[LDA] fcc Ni, (111)-oriented surface, 17.8 Å film: nearest-neighbor distance averaged over all atoms = 2.413 Å, height difference between the highest and lowest nuclei in the film = 15.77 Å, minimum distance between any two atoms = 2.402 Å
[PBEsol] rock-salt InP [Fm-3m], (001) surface, 16.4 Å film: nearest-neighbor distance averaged over all atoms = 2.696 Å, height difference between the highest and lowest nuclei in the film = 13.80 Å, minimum distance between any two atoms = 2.687 Å
[PBE] HfIrSi2 [Pmn21], (100) surface, 8.1 Å film: nearest-neighbor distance averaged over all atoms = 2.498 Å, height difference between the highest and lowest nuclei in the film = 6.456 Å, minimum distance between any two atoms = 2.321 Å
[PBE] NbV, (010)-oriented film, about 14 Å thick ({110} on the underlying cubic axes), with W for the outermost V: nearest-neighbor distance averaged over all atoms = 2.672 Å, vertical distance between the top and bottom atoms = 11.68 Å, substituent–host NN distance in the slab = 2.677 Å
[PBEsol] GaAl2N3 [Cmc21], (100) surface, 4.7 Å film: nearest-neighbor distance averaged over all atoms = 1.833 Å, height difference between the highest and lowest nuclei in the film = 3.218 Å, minimum distance between any two atoms = 1.796 Å
[PBEsol] ZrN [P63/mmc], (10-10) surface, 11.0 Å film: nearest-neighbor distance averaged over all atoms = 2.230 Å, height difference between the highest and lowest nuclei in the film = 9.598 Å, minimum distance between any two atoms = 2.186 Å
[PBE+D3(BJ)] In4Ga2Se5S [#8], isolated sheet, 2 layers: nearest-neighbor distance averaged over all atoms = 2.530 Å, vertical distance between the top and bottom atoms = 13.53 Å, average interlayer distance d = 8.174 Å
[PBEsol] Ru2Ir [#164], (0001)-oriented surface, 13.2 Å film: nearest-neighbor distance averaged over all atoms = 2.635 Å, height difference between the highest and lowest nuclei in the film = 10.84 Å, minimum distance between any two atoms = 2.631 Å
[PBE] FeCu3 [#123], (110)-oriented surface, 7.2 Å film: nearest-neighbor distance averaged over all atoms = 2.498 Å, height difference between the highest and lowest nuclei in the film = 5.398 Å, minimum distance between any two atoms = 2.428 Å
[PBEsol] HfGe2 [Cmcm], (001) surface, 7.5 Å film: nearest-neighbor distance averaged over all atoms = 2.626 Å, height difference between the highest and lowest nuclei in the film = 5.836 Å, minimum distance between any two atoms = 2.540 Å
[PBE+D3(BJ)] Ga2TeSe [#160], isolated sheet, 4 layers: nearest-neighbor distance averaged over all atoms = 2.517 Å, vertical distance between the top and bottom atoms = 29.23 Å, average interlayer distance d = 8.108 Å
[PBEsol] CoPd, (100)-oriented film, about 8 Å thick ({110} on the underlying cubic axes), with Ir for the outermost Pd: nearest-neighbor distance averaged over all atoms = 2.429 Å, vertical distance between the top and bottom atoms = 6.439 Å, substituent–host NN distance in the slab = 2.437 Å
[PBEsol] rock salt SnTe [#225], (001)-oriented surface, 9.4 Å film: nearest-neighbor distance averaged over all atoms = 3.037 Å, height difference between the highest and lowest nuclei in the film = 6.105 Å, minimum distance between any two atoms = 3.022 Å
[PBEsol] TiAuCu2 [P4/mmm], (110) surface, 6.7 Å film: nearest-neighbor distance averaged over all atoms = 2.599 Å, height difference between the highest and lowest nuclei in the film = 4.442 Å, minimum distance between any two atoms = 2.571 Å
[LDA] Fe2CoNi [#123], (110)-oriented surface, 8.1 Å film: nearest-neighbor distance averaged over all atoms = 2.350 Å, height difference between the highest and lowest nuclei in the film = 6.261 Å, minimum distance between any two atoms = 2.337 Å
[PBE] Ti2CrN3 [#71], (010)-oriented surface, 6.3 Å film: nearest-neighbor distance averaged over all atoms = 2.047 Å, height difference between the highest and lowest nuclei in the film = 4.344 Å, minimum distance between any two atoms = 1.971 Å
[PBEsol] SrPb [Cmcm], (010) surface, 18.3 Å film: nearest-neighbor distance averaged over all atoms = 3.274 Å, height difference between the highest and lowest nuclei in the film = 15.26 Å, minimum distance between any two atoms = 3.094 Å
[PBEsol] NiPt [R-3m], (10-10) surface, 3.9 Å film: nearest-neighbor distance averaged over all atoms = 2.473 Å, height difference between the highest and lowest nuclei in the film = 2.813 Å, minimum distance between any two atoms = 2.378 Å
[PBEsol] GeSe2 [Fdd2], (010) surface, 21.6 Å film: nearest-neighbor distance averaged over all atoms = 2.379 Å, height difference between the highest and lowest nuclei in the film = 20.57 Å, minimum distance between any two atoms = 2.361 Å
[r2SCAN+rVV10] Mo2Te3S [Cm], sheet, 3 layers: nearest-neighbor distance averaged over all atoms = 2.563 Å, vertical distance between the top and bottom atoms = 17.80 Å, average interlayer distance d = 7.033 Å
[PBEsol] Na2Au [#140], (101)-oriented surface, 4.4 Å film: nearest-neighbor distance averaged over all atoms = 2.874 Å, height difference between the highest and lowest nuclei in the film = 3.152 Å, minimum distance between any two atoms = 2.730 Å
[PBE] VWGe2Si2 [#65], (010)-oriented surface, 12.0 Å film: nearest-neighbor distance averaged over all atoms = 2.578 Å, height difference between the highest and lowest nuclei in the film = 11.21 Å, minimum distance between any two atoms = 2.407 Å
[PBEsol] Al2GaP2As [#44], (010)-oriented surface, 17.6 Å film: nearest-neighbor distance averaged over all atoms = 2.368 Å, height difference between the highest and lowest nuclei in the film = 16.07 Å, minimum distance between any two atoms = 2.330 Å
[PBEsol] HfTiO4 [I-4m2], (100) surface, 3.9 Å film: nearest-neighbor distance averaged over all atoms = 1.896 Å, height difference between the highest and lowest nuclei in the film = 3.214 Å, minimum distance between any two atoms = 1.783 Å
[PBEsol] NbNiAl2 [#119], (100)-oriented surface, 5.7 Å film: nearest-neighbor distance averaged over all atoms = 2.587 Å, height difference between the highest and lowest nuclei in the film = 3.962 Å, minimum distance between any two atoms = 2.540 Å
[PBEsol] Pt2Mo-type VNi2 [#71], (100)-oriented surface, 6.2 Å film: nearest-neighbor distance averaged over all atoms = 2.388 Å, height difference between the highest and lowest nuclei in the film = 4.817 Å, minimum distance between any two atoms = 2.349 Å
[PBEsol] Ti, (0001)-oriented film, about 12 Å thick, with Cu for the outermost Ti: nearest-neighbor distance averaged over all atoms = 2.635 Å, vertical distance between the top and bottom atoms = 8.478 Å, substituent–host NN distance in the slab = 2.591 Å
[PBE+D3(BJ)] 6H-CdI2 [#156], isolated sheet, 2 layers: nearest-neighbor distance averaged over all atoms = 2.999 Å, vertical distance between the top and bottom atoms = 10.33 Å, average interlayer distance d = 6.862 Å
[r2SCAN] AlInO3 [#194], (10-10)-oriented surface, 8.5 Å film: nearest-neighbor distance averaged over all atoms = 1.902 Å, height difference between the highest and lowest nuclei in the film = 7.652 Å, minimum distance between any two atoms = 1.748 Å
[PBEsol] HfTiSi4 [#22], (110)-oriented surface, 6.3 Å film: nearest-neighbor distance averaged over all atoms = 2.481 Å, height difference between the highest and lowest nuclei in the film = 5.614 Å, minimum distance between any two atoms = 2.414 Å
[LDA] IrPt [#166], (10-10)-oriented surface, 4.0 Å film: nearest-neighbor distance averaged over all atoms = 2.587 Å, height difference between the highest and lowest nuclei in the film = 4.329 Å, minimum distance between any two atoms = 2.530 Å
[PBE] fcc Ca, (110)-oriented surface, 11.7 Å film: nearest-neighbor distance averaged over all atoms = 3.852 Å, height difference between the highest and lowest nuclei in the film = 9.650 Å, minimum distance between any two atoms = 3.834 Å